At the TASK on r²SCAN geometries level, α-Ga$_2$O$_3$ (R-3c) with 1.56 % of the Ga atoms substituted by Nb, i.e. 6.5×10²⁰ Nb per cm³ (periodic neutral impurities, r2SCAN lattice of the undoped host, spin-orbit coupling neglected) (remark: not checked against measurements) shows a mean energy of the majority-spin Nb d level in the conduction band relative to the VBM of 5.39 eV, an E$_{min}$(Nb d, majority spin, CB) − E$_{VBM}$ of 5.39 eV, an E$_{top}$ − E$_{VBM}$ of the majority-spin Nb d resonance in the conduction band of 5.40 eV, an occupancy of the majority-spin Nb d-like state in the CB of 0.0 % and a localisation on the Nb atom of the majority-spin Nb d band in the conduction band of 81 %.